Relaxed structures from a DFT study of Ag on Ge's site in GeO2 (P42/mnm)

They can include metastable forms, forms that only their symmetry keeps from distorting, and reference structures, such as a clean host or a free molecule. Many lattices were held, and may come from another functional. Learned potentials proposed many of the starting structures, and made any amorphous part.

A supercell with the defect (1 Ag, 119 Ge and 240 O atoms, charge +1), relaxed in r2SCAN:
360
Lattice="-13.2349 -4.4116 8.6103 -4.4116 13.2349 8.6103 -4.4116 13.2349 -8.6103" pbc="T T T"
O -5.272 14.095 -7.173
O -5.757 11.886 -5.741
Ge -4.419 13.243 -5.735
O -5.761 16.297 -5.74
Ge -2.207 6.616 -4.292
O -3.555 7.967 -4.303
O -5.268 9.681 -4.305
Ge -11.026 11.028 -4.306
Ge -6.617 11.032 -4.306
O -7.966 12.378 -4.305
O -5.27 14.093 -4.302
Ge -6.62 15.442 -4.306
O -7.969 16.789 -4.306
O -3.063 5.759 -2.866
O -5.763 7.475 -2.87
Ge -8.815 8.831 -2.873
Ge -4.413 8.823 -2.868
O -11.884 10.172 -2.87
O -7.471 10.173 -2.869
O -10.172 11.885 -2.869
O -5.759 11.886 -2.871
Ge -8.823 13.235 -2.87
Ge -4.412 13.236 -2.868
O -7.476 14.586 -2.87
O -10.174 16.296 -2.87
O -5.762 16.298 -2.87
Ge -8.832 17.64 -2.873
O -7.481 18.988 -2.885
Ge -6.638 19.832 -1.466
O -5.27 5.268 -1.434
Ge -6.615 6.618 -1.435
Ge -2.207 6.617 -1.431
O -7.971 7.965 -1.434
O -3.556 7.966 -1.434
O -14.094 9.673 -1.434
O -9.682 9.676 -1.434
O -5.27 9.68 -1.435
Ge -11.029 11.031 -1.435
Ge -6.614 11.032 -1.435
O -12.378 12.377 -1.434
O -7.966 12.378 -1.435
O -9.68 14.092 -1.435
O -5.269 14.092 -1.434
Ge -11.032 15.437 -1.436
Ge -6.618 15.439 -1.435
O -7.965 16.794 -1.434
O -9.676 18.506 -1.434
O -7.965 21.198 -1.44
Ge -0.015 0.015 0
O -5.763 3.063 0
O -1.349 3.062 0
Ge -8.822 4.417 0
Ge -4.413 4.412 0
O -7.477 5.762 0
O -3.063 5.759 0
O -14.573 7.456 0
O -10.179 7.468 0
O -5.763 7.475 0
Ge -13.229 8.825 0
Ge -8.812 8.834 0
Ge -4.411 8.824 0
O -16.299 10.17 0
O -11.884 10.17 0
O -7.471 10.174 0
O -14.584 11.883 0
O -10.172 11.885 0
O -5.759 11.887 0
Ge -13.235 13.234 0
Ge -8.823 13.235 0
Ge -4.412 13.236 0
O -11.887 14.583 0
O -7.475 14.586 0
O -10.174 16.295 0
O -5.762 16.3 0
Ge -8.834 17.636 0
O -11.885 18.996 0
O -7.467 19.002 0
O -10.171 20.708 0
Ge -8.825 22.052 0
O -5.268 0.857 1.435
Ge -6.617 2.205 1.435
Ge -2.21 2.209 1.435
O -7.974 3.553 1.434
O -3.557 3.555 1.435
O -9.683 5.271 1.44
O -5.27 5.268 1.435
Ge -6.615 6.618 1.435
Ge -2.207 6.617 1.431
Ge -15.475 6.652 1.437
O -16.798 7.976 1.432
O -12.375 7.964 1.44
O -7.971 7.965 1.434
O -3.556 7.966 1.434
O -14.094 9.673 1.434
O -9.682 9.676 1.434
O -5.27 9.68 1.435
Ge -15.442 11.03 1.435
Ge -11.029 11.031 1.435
Ge -6.614 11.032 1.436
O -16.789 12.378 1.435
O -12.378 12.377 1.434
O -7.966 12.378 1.435
O -14.091 14.09 1.435
O -9.68 14.092 1.435
O -5.269 14.092 1.434
Ge -15.438 15.438 1.433
Ge -11.032 15.437 1.435
Ge -6.618 15.439 1.435
O -12.377 16.79 1.435
O -7.965 16.794 1.434
O -14.091 18.503 1.434
O -9.676 18.506 1.434
Ge -11.032 19.852 1.435
O -12.377 21.203 1.434
O -7.965 21.198 1.44
O -9.673 22.916 1.434
Ge -11.03 24.265 1.435
O -14.115 5.29 1.533
Ge -11.008 6.638 1.466
Ge -6.638 19.832 1.466
Ge -4.412 0 2.87
O -7.477 1.348 2.869
O -3.063 1.349 2.87
O -10.171 3.059 2.872
O -5.763 3.062 2.869
Ge -13.235 4.412 2.933
Ge -8.818 4.415 2.873
Ge -4.414 4.411 2.869
O -16.299 5.763 2.872
O -11.883 5.765 2.883
O -7.475 5.762 2.869
O -3.063 5.759 2.866
O -14.586 7.475 2.872
O -10.165 7.481 2.885
O -5.763 7.475 2.87
Ge -13.231 8.828 2.873
Ge -8.815 8.83 2.873
Ge -4.413 8.823 2.868
O -16.299 10.171 2.87
O -11.884 10.172 2.87
O -7.471 10.173 2.869
O -14.584 11.884 2.87
O -10.172 11.885 2.87
O -5.759 11.886 2.871
Ge -17.647 13.234 2.868
Ge -13.234 13.234 2.868
Ge -8.823 13.235 2.87
Ge -4.412 13.236 2.868
O -16.296 14.582 2.868
O -11.887 14.583 2.871
O -7.476 14.586 2.869
O -14.582 16.296 2.868
O -10.174 16.296 2.87
O -5.762 16.298 2.87
Ge -13.234 17.647 2.868
Ge -8.832 17.64 2.873
O -11.885 18.995 2.87
O -7.481 18.988 2.885
O -14.583 20.71 2.866
O -10.173 20.708 2.869
Ge -13.233 22.059 2.869
Ge -8.829 22.055 2.873
O -11.882 23.407 2.869
O -7.965 -0.859 4.308
O -9.679 0.854 4.304
O -5.268 0.857 4.305
Ge -11.023 2.2 4.313
Ge -6.618 2.203 4.304
O -12.375 3.552 4.332
O -7.967 3.554 4.305
O -14.095 5.272 4.331
O -9.68 5.267 4.307
O -5.271 5.268 4.304
Ge -15.446 6.624 4.313
Ge -11.028 6.619 4.318
Ge -6.618 6.618 4.305
Ge -2.207 6.616 4.292
O -16.791 7.969 4.304
O -12.379 7.966 4.307
O -7.964 7.968 4.306
O -3.555 7.967 4.303
O -14.093 9.679 4.305
O -9.678 9.681 4.306
O -5.268 9.681 4.305
Ge -15.441 11.029 4.305
Ge -11.026 11.028 4.306
Ge -6.617 11.032 4.306
O -16.788 12.38 4.305
O -12.377 12.376 4.302
O -7.966 12.378 4.305
O -18.502 14.092 4.303
O -14.09 14.089 4.307
O -9.68 14.092 4.305
O -5.27 14.093 4.302
Ge -15.435 15.434 4.297
Ge -11.029 15.438 4.306
Ge -6.62 15.442 4.306
O -16.787 16.787 4.278
O -12.379 16.789 4.305
O -7.969 16.789 4.306
O -14.092 18.502 4.303
O -9.682 18.502 4.307
Ge -15.439 19.854 4.292
Ge -11.029 19.852 4.305
O -16.791 21.201 4.303
O -12.376 21.203 4.304
O -14.089 22.916 4.304
O -10.172 -1.351 5.741
Ge -13.236 -0.001 5.742
Ge -8.823 -0.001 5.742
O -11.884 1.347 5.742
O -7.475 1.348 5.739
O -14.584 3.063 5.748
O -10.17 3.061 5.742
Ge -8.822 4.412 5.742
O -16.299 5.762 5.742
O -11.887 5.761 5.747
O -7.473 5.76 5.74
O -14.585 7.476 5.743
O -10.171 7.475 5.744
O -5.761 7.474 5.741
Ge -13.234 8.824 5.742
Ge -8.821 8.824 5.741
Ge -4.417 8.82 5.738
O -16.299 10.174 5.741
O -11.885 10.173 5.74
O -7.471 10.172 5.741
O -14.584 11.887 5.741
O -10.173 11.887 5.74
O -5.757 11.886 5.741
Ge -17.65 13.23 5.738
Ge -13.227 13.227 5.735
Ge -8.823 13.235 5.74
Ge -4.419 13.243 5.735
O -16.294 14.583 5.738
O -11.889 14.583 5.741
O -7.474 14.584 5.74
O -19 16.294 5.727
O -14.582 16.294 5.738
O -10.175 16.297 5.741
O -5.761 16.297 5.74
Ge -17.646 17.647 5.677
Ge -13.23 17.65 5.738
Ge -8.825 17.646 5.741
O -16.294 19 5.728
O -11.887 18.997 5.741
O -18.998 20.71 5.738
O -14.576 20.716 5.725
Ge -17.643 22.063 5.738
Ge -13.235 4.412 5.764
O -16.767 16.768 7.077
O -18.527 18.525 7.077
Ge -15.42 19.873 7.144
Ge -11.03 -2.205 7.175
O -12.378 -0.857 7.176
O -14.091 0.857 7.176
O -9.68 0.855 7.176
Ge -11.027 2.203 7.178
O -12.376 3.553 7.182
O -7.965 3.555 7.176
O -14.093 5.27 7.183
O -9.68 5.268 7.176
Ge -15.443 6.62 7.178
Ge -11.028 6.618 7.179
Ge -6.62 6.618 7.176
O -16.79 7.968 7.176
O -12.378 7.967 7.176
O -7.965 7.968 7.176
O -14.092 9.681 7.176
O -9.678 9.68 7.176
O -5.261 9.682 7.177
Ge -15.44 11.028 7.175
Ge -11.025 11.026 7.175
Ge -6.618 11.03 7.176
O -16.787 12.386 7.176
O -12.375 12.374 7.172
O -7.966 12.378 7.175
O -18.507 14.095 7.171
O -14.084 14.082 7.179
O -9.68 14.092 7.175
O -5.272 14.095 7.173
Ge -15.407 15.407 7.173
Ge -11.028 15.439 7.176
Ge -6.621 15.444 7.175
O -12.385 16.788 7.177
O -7.969 16.79 7.176
O -14.095 18.506 7.171
Ge -19.886 19.887 7.173
O -16.787 21.199 7.171
Ge -13.235 0 8.61
O -11.884 1.347 8.61
O -14.584 3.063 8.61
O -10.17 3.061 8.61
Ge -13.235 4.412 8.61
Ge -8.824 4.411 8.61
O -16.299 5.762 8.61
O -11.886 5.761 8.61
O -14.584 7.475 8.61
O -10.171 7.475 8.61
Ge -13.234 8.823 8.61
Ge -8.822 8.823 8.61
O -16.299 10.176 8.61
O -11.886 10.173 8.61
O -7.471 10.171 8.61
O -14.584 11.888 8.61
O -10.173 11.887 8.61
O -5.757 11.886 8.61
Ge -17.653 13.234 8.61
Ge -13.22 13.22 8.61
Ge -8.823 13.235 8.61
O -16.308 14.602 8.61
O -11.889 14.583 8.61
O -7.474 14.584 8.61
O -19.034 16.26 8.61
O -14.601 16.307 8.61
Ag -17.647 17.647 8.61
O -20.691 18.985 8.61
O -16.26 19.034 8.61
O -14.091 0.857 10.045
O -12.376 3.553 10.038
O -14.093 5.27 10.038
Ge -15.443 6.62 10.043
Ge -11.028 6.618 10.042
O -16.79 7.968 10.045
O -12.378 7.967 10.045
O -14.092 9.681 10.045
O -9.678 9.68 10.045
Ge -15.44 11.028 10.045
Ge -11.025 11.026 10.046
O -16.787 12.386 10.044
O -12.375 12.374 10.048
O -7.966 12.378 10.045
O -14.084 14.082 10.042
Ge -15.407 15.407 10.047
O -18.506 14.095 10.05
O -16.767 16.769 10.144
O -14.584 3.063 11.473
Ge -13.235 4.412 11.456
O -16.299 5.762 11.478
O -11.886 5.761 11.473
O -14.585 7.476 11.478
Ge -13.234 8.824 11.479
O -16.299 10.175 11.48
O -11.885 10.173 11.481
O -14.584 11.887 11.48
O -10.173 11.887 11.48
Ge -17.651 13.23 11.483
Ge -13.227 13.227 11.486
O -16.295 14.583 11.482
O -19 16.294 11.493
O -14.094 5.272 12.889
Ge -15.446 6.624 12.908
O -16.791 7.969 12.917
O -14.093 9.679 12.915
Ge -15.441 11.029 12.915
O -16.788 12.38 12.915
O -18.502 14.093 12.917
O -16.299 5.763 14.349
O -16.299 10.171 14.351
O -16.798 7.976 15.789
